DFT results

A surface Si atom (bonded to 3 Si, and to Cl of the adsorbate; 0.3 Å below the adsorbate-free surface's top heavy atom) beside the adsorbed product of the step MoO2Cl2 → MoO2Cl* + Cl* on bare (100)-oriented silicon surface with asymmetric dimers in a primitive (2×2) pattern (areal coverage of 0.85 per square nanometer) was studied in r2SCAN ΔSCF on r2SCAN+rVV10 geometries (remark: its lab check passed, but had no case like this; the product may have lower forms), where its Si 2p3/2 initial-state shift vs. the substrate line equals 0.65 eV.